First-principles data

[r2SCAN meta-GGA] Y3Pd4 (R-3): absorption cross section per unit volume of a small sphere in water from 400 to 700 nm = 21 μm²/μm³, absorption cross section per unit volume of a small sphere in water from 700 to 1350 nm = 5.7 μm²/μm³
[r2SCAN meta-GGA] Ag5SbO5 (C2/m): effective hole mass parallel to b = 3.8 mₑ, m_h* (17° from c) = 4.7 mₑ, hole effective mass at 17° from the normal to the bc plane = 10 mₑ